- ZnBi2SiO6 (R3): GGA-PBEsol ΔHf -1.8 eV per atom
- rock-salt AgF (Fm-3m): PBE+D4 ΔHf -0.9 eV per atom [experiment: formation enthalpy = -48.5 kcal/mol (NaCl type, 298 K)]